Relaxed structures from a DFT study of an adlayer of iPr-amd on Al/Cu-terminated η2-CuAl(001) (axes b < c < a)

They can include metastable forms and reference structures, such as a clean host or a free molecule. Learned potentials proposed many of the starting structures, and made any amorphous part.

A slab (Al72C16Cu66H34N4), relaxed in rev-vdW-DF2 with the first 96 atoms held:
192
Lattice="12.7364 0 0 -3.9308 11.6078 0 0 0 32.5" pbc="T T F"
Al 2.988 1.012 6
Al 9.356 1.012 6
Cu 0.957 2.48 6.026
Cu 7.325 2.48 6.026
Al 1.677 4.881 6
Al 8.045 4.881 6
Cu -0.354 6.35 6.026
Cu 6.015 6.35 6.026
Al 0.367 8.75 6
Al 6.735 8.75 6
Cu -1.664 10.219 6.026
Cu 4.704 10.219 6.026
Al 0.236 0.08 6.053
Al 6.604 0.08 6.053
Al -1.074 3.949 6.053
Al 5.294 3.949 6.053
Al -2.385 7.819 6.053
Al 3.984 7.819 6.053
Cu 3.058 3.192 7.314
Cu 9.426 3.192 7.314
Cu 1.748 7.061 7.314
Cu 8.116 7.061 7.314
Cu 0.438 10.931 7.314
Cu 6.806 10.931 7.314
Cu 5.284 1.789 7.399
Cu 11.652 1.789 7.399
Cu 3.973 5.659 7.399
Cu 10.341 5.659 7.399
Cu 2.663 9.528 7.399
Cu 9.031 9.528 7.399
Al 0.909 2.464 8.638
Al 7.277 2.464 8.638
Al -0.401 6.334 8.638
Al 5.967 6.334 8.638
Al -1.711 10.203 8.638
Al 4.657 10.203 8.638
Al 3.487 1.181 8.86
Al 9.855 1.181 8.86
Al 2.177 5.05 8.86
Al 8.545 5.05 8.86
Al 0.866 8.919 8.86
Al 7.235 8.919 8.86
Al 4.754 3.767 9.083
Al 11.123 3.767 9.083
Al 3.444 7.636 9.083
Al 9.812 7.636 9.083
Al 2.134 11.505 9.083
Al 8.502 11.505 9.083
Cu 1.69 0.572 10.321
Cu 8.059 0.572 10.321
Cu 0.38 4.442 10.321
Cu 6.748 4.442 10.321
Cu -0.93 8.311 10.321
Cu 5.438 8.311 10.321
Cu 2.605 3.039 10.406
Cu 8.974 3.039 10.406
Cu 1.295 6.908 10.406
Cu 7.663 6.908 10.406
Cu -0.015 10.777 10.406
Cu 6.353 10.777 10.406
Al 3.986 1.35 11.72
Al 10.354 1.35 11.72
Al 0.37 2.282 11.668
Al 6.738 2.282 11.668
Cu 4.707 3.75 11.694
Cu 11.075 3.75 11.694
Al 2.676 5.219 11.72
Al 9.044 5.219 11.72
Al -0.941 6.151 11.668
Al 5.427 6.151 11.668
Cu 3.397 7.62 11.694
Cu 9.765 7.62 11.694
Al 1.366 9.088 11.72
Al 7.734 9.088 11.72
Al -2.251 10.02 11.668
Al 4.117 10.02 11.668
Cu 2.086 11.489 11.694
Cu 8.455 11.489 11.694
Cu 1.75 0.593 12.982
Cu 8.119 0.593 12.982
Cu 0.44 4.462 12.982
Cu 6.808 4.462 12.982
Cu -0.87 8.331 12.982
Cu 5.498 8.331 12.982
Cu 2.666 3.059 13.067
Cu 9.034 3.059 13.067
Cu 1.355 6.928 13.067
Cu 7.723 6.928 13.067
Cu 0.045 10.798 13.067
Cu 6.413 10.798 13.067
Al 4.659 3.734 14.305
Al 11.028 3.734 14.305
Al 3.349 7.604 14.305
Al 9.717 7.604 14.305
Al 2.039 11.473 14.305
Al 8.407 11.473 14.305
Al -0.472 6.295 14.53
Al 5.896 6.295 14.53
Al 0.853 2.439 14.551
Al 7.221 2.439 14.551
Al -1.735 10.215 14.583
Al 4.634 10.215 14.583
Al 0.837 8.877 14.732
Al 7.205 8.877 14.733
Al 3.43 1.192 14.754
Al 9.798 1.192 14.754
Al 2.132 5.039 14.759
Al 8.5 5.039 14.759
Cu 2.825 9.556 16.034
Cu 9.193 9.556 16.034
Cu 5.44 1.831 16.079
Cu 11.808 1.83 16.079
Cu 4.119 5.761 16.103
Cu 10.487 5.761 16.103
Cu -1.354 8.17 16.07
Cu 5.015 8.17 16.07
Cu 1.217 0.376 16.203
Cu 7.585 0.376 16.203
Cu -0.082 4.293 16.171
Cu 6.286 4.293 16.171
Al 3.99 3.504 17.125
Al 10.358 3.504 17.125
Al 1.322 11.203 17.123
Al 7.69 11.203 17.124
Al 0.104 6.529 17.243
Al 6.471 6.529 17.244
Cu 0.733 8.862 17.233
Cu 7.101 8.862 17.235
Cu 3.31 1.077 17.254
Cu 9.678 1.077 17.253
Al 1.343 2.614 17.304
Al 7.711 2.614 17.303
Cu 2.048 5.044 17.259
Cu 8.416 5.044 17.259
Al 2.933 7.554 17.517
Al 9.301 7.554 17.518
Al -1.466 10.175 17.546
Al 4.902 10.175 17.546
H 2.674 0.213 19.331
H 9.049 0.213 19.329
H 2.768 5.832 19.254
H 9.122 5.835 19.256
N 3.476 7.746 19.396
N 9.85 7.742 19.396
N -1.937 9.895 19.414
N 4.424 9.9 19.414
H 0.386 0.392 20.015
H 6.757 0.412 19.994
H -1.301 5.611 20.006
H 5.078 5.637 20.029
C 3.085 6.488 20.099
C 9.454 6.486 20.098
C -2.348 8.782 20.05
C 4.008 8.79 20.051
C -1.564 11.135 20.154
C 4.799 11.141 20.152
H 1.043 7.148 20.376
H 7.42 7.162 20.393
H 0.453 10.434 20.567
H 6.808 10.427 20.585
C 4.235 5.703 20.735
C 10.601 5.686 20.722
C 1.164 0.237 20.78
C 7.528 0.254 20.765
H 3.892 4.676 20.94
H 10.249 4.663 20.929
C 1.813 6.605 20.948
C 8.191 6.615 20.959
C -0.314 11.067 21.042
H 4.035 0.474 21.133
H 10.398 0.472 21.141
H 7.843 1.244 21.134
C 6.042 11.067 21.05
H 1.475 1.227 21.151
H 1.428 5.595 21.157
H 7.8 5.608 21.175
C -2.114 8.687 21.543
C 4.223 8.702 21.547
H -3.223 11.299 21.618
H 3.13 11.324 21.603
H -1.747 6.103 21.66
H 4.607 6.125 21.678
H -1.051 8.457 21.72
H 5.282 8.47 21.742
H 1.949 7.117 21.912
H 8.34 7.129 21.919
H 3.617 7.93 22.014
H 10.026 7.909 22.013
H -2.335 9.631 22.044
H 3.999 9.651 22.04
H -0.499 10.693 22.057
H 5.845 10.7 22.066

A slab (Al72C16Cu66H34N4), relaxed in rev-vdW-DF2 with the first 96 atoms held:
192
Lattice="12.7364 0 0 -3.9308 11.6078 0 0 0 32.5" pbc="T T F"
Al 2.988 1.012 6
Al 9.356 1.012 6
Cu 0.957 2.48 6.026
Cu 7.325 2.48 6.026
Al 1.677 4.881 6
Al 8.045 4.881 6
Cu -0.354 6.35 6.026
Cu 6.015 6.35 6.026
Al 0.367 8.75 6
Al 6.735 8.75 6
Cu -1.664 10.219 6.026
Cu 4.704 10.219 6.026
Al 0.236 0.08 6.053
Al 6.604 0.08 6.053
Al -1.074 3.949 6.053
Al 5.294 3.949 6.053
Al -2.385 7.819 6.053
Al 3.984 7.819 6.053
Cu 3.058 3.192 7.314
Cu 9.426 3.192 7.314
Cu 1.748 7.061 7.314
Cu 8.116 7.061 7.314
Cu 0.438 10.931 7.314
Cu 6.806 10.931 7.314
Cu 5.284 1.789 7.399
Cu 11.652 1.789 7.399
Cu 3.973 5.659 7.399
Cu 10.341 5.659 7.399
Cu 2.663 9.528 7.399
Cu 9.031 9.528 7.399
Al 0.909 2.464 8.638
Al 7.277 2.464 8.638
Al -0.401 6.334 8.638
Al 5.967 6.334 8.638
Al -1.711 10.203 8.638
Al 4.657 10.203 8.638
Al 3.487 1.181 8.86
Al 9.855 1.181 8.86
Al 2.177 5.05 8.86
Al 8.545 5.05 8.86
Al 0.866 8.919 8.86
Al 7.235 8.919 8.86
Al 4.754 3.767 9.083
Al 11.123 3.767 9.083
Al 3.444 7.636 9.083
Al 9.812 7.636 9.083
Al 2.134 11.505 9.083
Al 8.502 11.505 9.083
Cu 1.69 0.572 10.321
Cu 8.059 0.572 10.321
Cu 0.38 4.442 10.321
Cu 6.748 4.442 10.321
Cu -0.93 8.311 10.321
Cu 5.438 8.311 10.321
Cu 2.605 3.039 10.406
Cu 8.974 3.039 10.406
Cu 1.295 6.908 10.406
Cu 7.663 6.908 10.406
Cu -0.015 10.777 10.406
Cu 6.353 10.777 10.406
Al 3.986 1.35 11.72
Al 10.354 1.35 11.72
Al 0.37 2.282 11.668
Al 6.738 2.282 11.668
Cu 4.707 3.75 11.694
Cu 11.075 3.75 11.694
Al 2.676 5.219 11.72
Al 9.044 5.219 11.72
Al -0.941 6.151 11.668
Al 5.427 6.151 11.668
Cu 3.397 7.62 11.694
Cu 9.765 7.62 11.694
Al 1.366 9.088 11.72
Al 7.734 9.088 11.72
Al -2.251 10.02 11.668
Al 4.117 10.02 11.668
Cu 2.086 11.489 11.694
Cu 8.455 11.489 11.694
Cu 1.75 0.593 12.982
Cu 8.119 0.593 12.982
Cu 0.44 4.462 12.982
Cu 6.808 4.462 12.982
Cu -0.87 8.331 12.982
Cu 5.498 8.331 12.982
Cu 2.666 3.059 13.067
Cu 9.034 3.059 13.067
Cu 1.355 6.928 13.067
Cu 7.723 6.928 13.067
Cu 0.045 10.798 13.067
Cu 6.413 10.798 13.067
Al 4.659 3.734 14.305
Al 11.028 3.734 14.305
Al 3.349 7.604 14.305
Al 9.717 7.604 14.305
Al 2.039 11.473 14.305
Al 8.407 11.473 14.305
Al -0.472 6.295 14.529
Al 5.896 6.295 14.529
Al 0.853 2.439 14.551
Al 7.221 2.439 14.551
Al -1.734 10.215 14.584
Al 4.635 10.215 14.584
Al 0.837 8.876 14.732
Al 7.205 8.876 14.732
Al 3.431 1.192 14.754
Al 9.799 1.192 14.753
Al 2.132 5.039 14.759
Al 8.5 5.039 14.759
Cu 2.823 9.558 16.033
Cu 9.192 9.557 16.033
Cu 5.44 1.831 16.079
Cu 11.808 1.831 16.079
Cu 4.12 5.761 16.105
Cu 10.488 5.76 16.104
Cu -1.356 8.171 16.069
Cu 5.013 8.171 16.07
Cu 1.218 0.376 16.202
Cu 7.586 0.376 16.202
Cu -0.082 4.294 16.17
Cu 6.286 4.294 16.17
Al 3.99 3.505 17.127
Al 10.358 3.505 17.127
Al 1.322 11.205 17.123
Al 7.691 11.205 17.124
Al 0.104 6.531 17.242
Al 6.472 6.531 17.243
Cu 0.726 8.867 17.233
Cu 7.094 8.867 17.233
Cu 3.309 1.078 17.253
Cu 9.678 1.078 17.252
Al 1.343 2.615 17.302
Al 7.712 2.615 17.302
Cu 2.048 5.045 17.26
Cu 8.416 5.045 17.26
Al 2.929 7.551 17.507
Al 9.297 7.551 17.507
Al -1.47 10.17 17.554
Al 4.898 10.171 17.553
H 2.656 0.237 19.316
H 9.026 0.239 19.315
H 2.691 5.878 19.273
H 9.056 5.877 19.271
N 3.4 7.793 19.391
N 9.77 7.79 19.391
N -2.005 9.938 19.42
N 4.362 9.941 19.419
H -1.381 5.647 19.922
H 4.989 5.654 19.928
H 0.365 0.442 20.129
H 6.733 0.449 20.124
C 3.02 6.54 20.108
C 9.388 6.536 20.106
C -2.54 8.88 20.052
C 3.825 8.885 20.052
C -1.586 11.171 20.147
C 4.781 11.174 20.147
H 0.457 10.489 20.361
H 6.823 10.492 20.365
H 1.019 7.263 20.564
H 7.39 7.263 20.568
C 4.217 5.796 20.702
C 10.585 5.788 20.697
C 1.216 0.345 20.822
C 7.583 0.352 20.818
H 7.944 1.369 21.044
H 3.895 4.8 21.045
H 10.261 4.791 21.038
C 1.781 6.606 21.012
C 8.152 6.604 21.014
C -0.3 11.013 20.968
C 6.065 11.014 20.971
H 1.575 1.361 21.05
H 1.348 5.596 21.084
H 7.716 5.594 21.085
H 4.026 0.404 21.213
H 10.391 0.405 21.218
H -1.68 6.298 21.55
H 4.687 6.31 21.554
C -2.734 8.933 21.553
C 3.625 8.94 21.552
H 2.572 9.182 21.762
H 8.95 9.176 21.768
H -3.081 11.51 21.758
H 3.284 11.52 21.754
H -0.42 10.461 21.912
H 5.942 10.461 21.913
H 8.362 6.946 22.036
H 1.987 6.951 22.034
H -2.517 7.969 22.019
H 3.842 7.978 22.021
H -2.11 9.685 22.029
H 4.246 9.694 22.029

A slab (Al72C16Cu66H34N4), relaxed in rev-vdW-DF2 with the first 96 atoms held:
192
Lattice="12.7364 0 0 -3.9308 11.6078 0 0 0 32.5" pbc="T T F"
Al 2.988 1.012 6
Al 9.356 1.012 6
Cu 0.957 2.48 6.026
Cu 7.325 2.48 6.026
Al 1.677 4.881 6
Al 8.045 4.881 6
Cu -0.354 6.35 6.026
Cu 6.015 6.35 6.026
Al 0.367 8.75 6
Al 6.735 8.75 6
Cu -1.664 10.219 6.026
Cu 4.704 10.219 6.026
Al 0.236 0.08 6.053
Al 6.604 0.08 6.053
Al -1.074 3.949 6.053
Al 5.294 3.949 6.053
Al -2.385 7.819 6.053
Al 3.984 7.819 6.053
Cu 3.058 3.192 7.314
Cu 9.426 3.192 7.314
Cu 1.748 7.061 7.314
Cu 8.116 7.061 7.314
Cu 0.438 10.931 7.314
Cu 6.806 10.931 7.314
Cu 5.284 1.789 7.399
Cu 11.652 1.789 7.399
Cu 3.973 5.659 7.399
Cu 10.341 5.659 7.399
Cu 2.663 9.528 7.399
Cu 9.031 9.528 7.399
Al 0.909 2.464 8.638
Al 7.277 2.464 8.638
Al -0.401 6.334 8.638
Al 5.967 6.334 8.638
Al -1.711 10.203 8.638
Al 4.657 10.203 8.638
Al 3.487 1.181 8.86
Al 9.855 1.181 8.86
Al 2.177 5.05 8.86
Al 8.545 5.05 8.86
Al 0.866 8.919 8.86
Al 7.235 8.919 8.86
Al 4.754 3.767 9.083
Al 11.123 3.767 9.083
Al 3.444 7.636 9.083
Al 9.812 7.636 9.083
Al 2.134 11.505 9.083
Al 8.502 11.505 9.083
Cu 1.69 0.572 10.321
Cu 8.059 0.572 10.321
Cu 0.38 4.442 10.321
Cu 6.748 4.442 10.321
Cu -0.93 8.311 10.321
Cu 5.438 8.311 10.321
Cu 2.605 3.039 10.406
Cu 8.974 3.039 10.406
Cu 1.295 6.908 10.406
Cu 7.663 6.908 10.406
Cu -0.015 10.777 10.406
Cu 6.353 10.777 10.406
Al 3.986 1.35 11.72
Al 10.354 1.35 11.72
Al 0.37 2.282 11.668
Al 6.738 2.282 11.668
Cu 4.707 3.75 11.694
Cu 11.075 3.75 11.694
Al 2.676 5.219 11.72
Al 9.044 5.219 11.72
Al -0.941 6.151 11.668
Al 5.427 6.151 11.668
Cu 3.397 7.62 11.694
Cu 9.765 7.62 11.694
Al 1.366 9.088 11.72
Al 7.734 9.088 11.72
Al -2.251 10.02 11.668
Al 4.117 10.02 11.668
Cu 2.086 11.489 11.694
Cu 8.455 11.489 11.694
Cu 1.75 0.593 12.982
Cu 8.119 0.593 12.982
Cu 0.44 4.462 12.982
Cu 6.808 4.462 12.982
Cu -0.87 8.331 12.982
Cu 5.498 8.331 12.982
Cu 2.666 3.059 13.067
Cu 9.034 3.059 13.067
Cu 1.355 6.928 13.067
Cu 7.723 6.928 13.067
Cu 0.045 10.798 13.067
Cu 6.413 10.798 13.067
Al 4.659 3.734 14.305
Al 11.028 3.734 14.305
Al 3.349 7.604 14.305
Al 9.717 7.604 14.305
Al 2.039 11.473 14.305
Al 8.407 11.473 14.305
Al 0.849 2.438 14.546
Al 7.217 2.438 14.545
Al -0.473 6.301 14.53
Al 5.895 6.301 14.529
Al -1.73 10.212 14.595
Al 4.639 10.212 14.595
Al 0.834 8.877 14.737
Al 7.202 8.877 14.738
Al 3.429 1.193 14.755
Al 9.797 1.193 14.756
Al 2.132 5.038 14.758
Al 8.5 5.038 14.758
Cu 2.821 9.55 16.036
Cu 9.188 9.551 16.036
Cu 5.441 1.828 16.078
Cu 11.809 1.828 16.079
Cu 4.119 5.761 16.098
Cu 10.487 5.761 16.098
Cu -1.357 8.176 16.091
Cu 5.011 8.176 16.09
Cu 1.219 0.375 16.189
Cu 7.587 0.374 16.189
Cu -0.083 4.295 16.166
Cu 6.285 4.295 16.165
Al 3.989 3.499 17.111
Al 10.358 3.499 17.112
Al 1.308 11.199 17.11
Al 7.677 11.2 17.112
Al 0.115 6.528 17.241
Al 6.484 6.529 17.24
Cu 0.729 8.862 17.25
Cu 3.308 1.074 17.257
Cu 9.676 1.074 17.257
Al 1.345 2.616 17.289
Al 7.713 2.616 17.288
Cu 2.05 5.038 17.257
Cu 8.418 5.038 17.257
Cu 7.097 8.863 17.251
Al 2.919 7.537 17.525
Al 9.287 7.537 17.525
Al -1.461 10.193 17.576
Al 4.905 10.192 17.578
H 1.416 0.322 19.242
H 7.835 0.332 19.239
H 3.055 5.701 19.234
H 9.413 5.701 19.237
N 3.57 7.673 19.382
N 9.94 7.671 19.381
N -2.151 9.925 19.369
N 4.214 9.927 19.371
H -0.944 5.716 19.907
H 5.428 5.717 19.892
C -2.349 8.755 20.019
C 4.01 8.76 20.023
C 3.361 6.367 20.072
C 9.725 6.366 20.073
C -2.37 11.221 20.081
C 4.01 11.228 20.08
H 10.036 0.15 20.24
H 3.643 0.205 20.187
H 1.874 10.864 20.203
H 8.244 10.805 20.258
H 1.297 6.85 20.509
H 7.662 6.863 20.509
C -1.767 5.681 20.639
C 4.613 5.69 20.634
C 2.762 0.178 20.845
H 4.383 4.63 20.83
H 10.735 4.619 20.819
C 2.672 11.305 20.823
C 9.137 0.155 20.873
C -3.691 11.265 20.858
H -0.036 0.706 21.046
H 6.347 0.753 21.003
C 2.147 6.361 21.008
C 8.511 6.373 21.01
H 2.542 1.216 21.144
H 8.939 1.202 21.156
H 1.861 5.319 21.219
H 8.22 5.334 21.23
H -0.856 8.413 21.481
H 5.493 8.491 21.513
C -1.93 8.67 21.47
C 4.406 8.682 21.481
H -1.407 6.107 21.585
H 4.984 6.13 21.569
H 2.665 10.794 21.797
H 9.077 10.754 21.831
H -0.906 11.22 21.75
H 5.424 11.2 21.791
H 2.317 6.864 21.971
H 8.686 6.881 21.969
H -2.467 7.912 22.042
H 3.903 7.888 22.031
H -2.032 9.627 21.98
H 4.233 9.624 22

A slab (Al72C24Cu66H51N6), relaxed in rev-vdW-DF2 with the first 96 atoms held:
219
Lattice="12.7364 0 0 -3.9308 11.6078 0 0 0 32.5" pbc="T T F"
Al 2.988 1.012 6
Al 9.356 1.012 6
Cu 0.957 2.48 6.026
Cu 7.325 2.48 6.026
Al 1.677 4.881 6
Al 8.045 4.881 6
Cu -0.354 6.35 6.026
Cu 6.015 6.35 6.026
Al 0.367 8.75 6
Al 6.735 8.75 6
Cu -1.664 10.219 6.026
Cu 4.704 10.219 6.026
Al 0.236 0.08 6.053
Al 6.604 0.08 6.053
Al -1.074 3.949 6.053
Al 5.294 3.949 6.053
Al -2.385 7.819 6.053
Al 3.984 7.819 6.053
Cu 3.058 3.192 7.314
Cu 9.426 3.192 7.314
Cu 1.748 7.061 7.314
Cu 8.116 7.061 7.314
Cu 0.438 10.931 7.314
Cu 6.806 10.931 7.314
Cu 5.284 1.789 7.399
Cu 11.652 1.789 7.399
Cu 3.973 5.659 7.399
Cu 10.341 5.659 7.399
Cu 2.663 9.528 7.399
Cu 9.031 9.528 7.399
Al 0.909 2.464 8.638
Al 7.277 2.464 8.638
Al -0.401 6.334 8.638
Al 5.967 6.334 8.638
Al -1.711 10.203 8.638
Al 4.657 10.203 8.638
Al 3.487 1.181 8.86
Al 9.855 1.181 8.86
Al 2.177 5.05 8.86
Al 8.545 5.05 8.86
Al 0.866 8.919 8.86
Al 7.235 8.919 8.86
Al 4.754 3.767 9.083
Al 11.123 3.767 9.083
Al 3.444 7.636 9.083
Al 9.812 7.636 9.083
Al 2.134 11.505 9.083
Al 8.502 11.505 9.083
Cu 1.69 0.572 10.321
Cu 8.059 0.572 10.321
Cu 0.38 4.442 10.321
Cu 6.748 4.442 10.321
Cu -0.93 8.311 10.321
Cu 5.438 8.311 10.321
Cu 2.605 3.039 10.406
Cu 8.974 3.039 10.406
Cu 1.295 6.908 10.406
Cu 7.663 6.908 10.406
Cu -0.015 10.777 10.406
Cu 6.353 10.777 10.406
Al 3.986 1.35 11.72
Al 10.354 1.35 11.72
Al 0.37 2.282 11.668
Al 6.738 2.282 11.668
Cu 4.707 3.75 11.694
Cu 11.075 3.75 11.694
Al 2.676 5.219 11.72
Al 9.044 5.219 11.72
Al -0.941 6.151 11.668
Al 5.427 6.151 11.668
Cu 3.397 7.62 11.694
Cu 9.765 7.62 11.694
Al 1.366 9.088 11.72
Al 7.734 9.088 11.72
Al -2.251 10.02 11.668
Al 4.117 10.02 11.668
Cu 2.086 11.489 11.694
Cu 8.455 11.489 11.694
Cu 1.75 0.593 12.982
Cu 8.119 0.593 12.982
Cu 0.44 4.462 12.982
Cu 6.808 4.462 12.982
Cu -0.87 8.331 12.982
Cu 5.498 8.331 12.982
Cu 2.666 3.059 13.067
Cu 9.034 3.059 13.067
Cu 1.355 6.928 13.067
Cu 7.723 6.928 13.067
Cu 0.045 10.798 13.067
Cu 6.413 10.798 13.067
Al 4.659 3.734 14.305
Al 11.028 3.734 14.305
Al 3.349 7.604 14.305
Al 9.717 7.604 14.305
Al 2.039 11.473 14.305
Al 8.407 11.473 14.305
Al 0.845 2.431 14.532
Al 7.172 2.419 14.52
Al 4.567 10.174 14.545
Al 5.945 6.337 14.577
Al -0.401 6.375 14.624
Al -1.751 10.171 14.556
Al 3.471 1.195 14.727
Al 2.147 5.005 14.726
Al 8.513 4.997 14.734
Al 0.844 8.921 14.723
Al 7.184 8.935 14.736
Al 9.803 1.168 14.751
Cu 4.14 5.68 16.043
Cu 10.503 5.68 16.037
Cu 1.267 0.416 16.134
Cu 11.793 1.905 16.092
Cu -0.067 4.308 16.095
Cu 6.304 4.311 16.089
Cu 9.203 9.585 16.063
Cu 7.561 0.414 16.202
Cu 5.469 1.857 16.188
Cu -1.428 8.134 16.236
Cu 4.979 8.122 16.167
Cu 2.791 9.637 16.151
Al 2.653 7.345 17.077
Al 9.013 7.345 17.101
Al 7.717 11.262 17.057
Cu 9.724 1.18 17.236
Cu 3.366 1.277 17.192
Al 1.387 2.653 17.233
Al 7.8 2.682 17.177
Cu 2.02 5.008 17.208
Cu 8.4 5.018 17.223
Cu 0.702 8.733 17.186
Cu 7.076 8.835 17.224
Al 5.112 10.347 17.253
Al -1.159 10.393 17.363
Al 10.582 3.662 17.526
Al 6.24 6.35 17.532
Al 4.26 3.709 17.594
Al -0.234 6.301 17.612
Al 1.35 11.224 17.601
H -3.224 10.389 18.735
H 3.723 11.598 19.223
H 7.076 7.785 19.344
N -1.285 10.568 19.291
H 9.588 2.316 19.36
N 5.781 6.212 19.419
N 10.896 3.884 19.454
N 4.577 4.178 19.508
N -0.569 5.874 19.522
H 0.304 7.725 19.6
N 0.974 11.12 19.612
H 6.792 1.458 19.712
H 4.183 2.183 19.723
H 2.115 5.993 19.716
C -2.694 10.447 19.708
H 0.822 0.961 19.811
H -2.635 8.281 19.869
H 1.989 3.48 20.008
C 7.141 0.476 20.068
H 8.224 4.111 20.134
C -1.15 4.822 20.126
C 5.031 5.312 20.076
H 4.836 8.642 20.131
H 2.861 9.3 20.076
C -0.265 10.868 20.1
C 10.028 2.911 20.188
C 6.516 7.279 20.163
C 0.21 6.875 20.311
H 8.562 9.054 20.31
C 0.607 0.045 20.383
C 4.104 3.065 20.391
C -3.083 9.144 20.386
H 8.326 11.493 20.369
H 8.449 6.353 20.496
C 1.632 6.417 20.612
C 2.071 11.233 20.598
H 10.338 0.862 20.826
C 2.631 3.116 20.824
C 5.699 8.421 20.771
H 6.325 9.33 20.79
H 7.889 0.63 20.861
H 11.799 1.859 20.922
C 8.845 3.582 20.875
H 2.228 7.272 20.953
C 2.58 9.851 20.988
C 10.717 1.865 21.082
H 2.297 2.102 21.082
C 7.596 6.712 21.093
H 6.081 2.869 21.295
H 0.906 0.193 21.431
H 8.226 2.818 21.367
H 1.657 5.66 21.405
H 5.636 0.125 21.505
C 4.62 5.657 21.495
H 4.256 6.686 21.504
H -1.54 7.383 21.541
H -2.819 9.099 21.453
H 1.808 9.269 21.508
C 5.026 2.775 21.584
H 9.159 4.3 21.645
C -1.012 4.677 21.631
C -0.449 7.464 21.572
H -0.201 8.527 21.633
H 3.458 9.924 21.648
C -0.529 10.972 21.594
H 2.462 3.743 21.712
H 7.245 5.869 21.699
H 3.807 5.027 21.845
H 7.957 7.49 21.782
H 5.358 8.242 21.8
H 3.292 0.418 21.89
H 4.859 1.75 21.931
H -1.452 10.456 21.862
H -1.184 3.656 21.955
H -0.009 4.958 21.955
H 10.521 2.022 22.154
H -1.725 5.321 22.162
H 5.445 5.592 22.215
H 0.277 10.546 22.2
H 4.845 3.426 22.447
H -0.091 6.991 22.497
